We ran r2SCAN+rVV10 on TiMo2Te6 in C2/m, no. 12 and found that its unscreened free-carrier plasma energy ħω_p is 1.87 eV, its smallest eigenvalue of the unscreened plasma frequency tensor is 1.26 eV, its lowest plasmon frequency is 18.41 eV, its α_s (opaque sample) is 59 %, its luminous transmittance of a 10 nm thick film is 34 % and its bandwidth of hyperbolic dispersion is 0.00 eV.